Simulation summary

formula, symmetry, case, theory, calculated smallest direct gap [eV]
Mg2GeSiO6, Cc, -1.2% uniaxial strain along [001], r2SCAN+rVV10, 4.281
BaSr3O3, Imm2, +1% equibiaxial strain in (001), WC, 0.232
H2GaCl5, P1, -, HSE06+D3, 5.994
ordered AlI0.5Br0.5, C2/m, -, evGW@r2SCAN, 1.917